Calculated properties

formula; system; theory; intrinsic atomic orbital charge on Ni [e]; intrinsic atomic orbital charge on the triethylenetetramine ligand [e]; mean intrinsic atomic orbital charge per water ligand [e]; intrinsic atomic orbital charge on the most positive H [e]; spin population on Ni
[Ni(C6H18N4)(H2O)2]²⁺ in aqueous solution; "octahedral, triplet, ligand bound by 4 amine N; ligand, in any protonation state: triethylenetetramine"; ωB97M-V/SMD//B3LYP-D4 with no outer waters; 1.30; 0.54; 0.08; 0.429; 1.70